Simulation summary

- Ni4CoAu2In3 (Pm): BLYP (remark: doubtful: it includes the strain energy of another functional's geometry) mixing energy relative to Ni4Au3In3 and Ni4Co3In3 in the P2/m structure 23.36 meV/atom